According to r2SCAN+rVV10, the etch step (*N)SiF3 + HF(g) + NH3(g) → *NH + NH3(g) + SiF4(g) (HF breaking the last Si-N back bond, with NH3 as the proton's relay; once the site has reacted with 2 HF; the site also has a dative bond to *NH2) on β-Si3N4(10-10) with 4.5 NH2 and 4.5 NH per nm² (1.32 nm² cell) has a d(N–H) of the new bond in the product of 1.02 Å.